First-principles data

formula	symmetry	case	method	result
orthorhombic Au6Ag2Ge	Cmmm	-	EV93	density of states within about 0.2 eV of the Fermi energy 0.324 states/eV per atom
tetragonal SrBe2N2	I4/mcm	(100) surface, 11.2 Å thick film	optB86b-vdW	IP 4.93 eV
triclinic ScHf5N5	P-1	neutral native nitrogen interstitial, 33-atom simulation cell	r²SCAN	maximum change in position of a host atom 0.035 Å
triclinic MgP4	P-1	lead on the phosphorus site (4-fold site), 1 out of 24	r²SCAN	energy of substitution 2.04 eV